When InCuMgTe3 (010) (Cm) (8.9 Å slab) is calculated with HSE03, the calculated smallest direct gap is 1.889 eV.

As measured, bulk TlBr (Pm-3m) has a smallest direct gap of 3.02 eV. When the (10-10) surface of TlBr (P63/mmc) (11.6 Å film) is calculated with HSE06 hybrid DFT, the calculated smallest direct gap is 3.260 eV.

We ran HSE06 hybrid DFT on AlB2P2As (100) (I-4m2) (3.4 Å slab) and found that its calculated smallest direct gap is 2.271 eV.

In the lab, Ga0.6In0.4Sb (alloy, F-43m) shows a band gap of 0.4 eV (polycrystal, 300 K, electrical and optical). When Ga3In2Sb5 (I-4m2) is calculated with HSE06 hybrid DFT, the calculated smallest direct gap is 0.416 eV.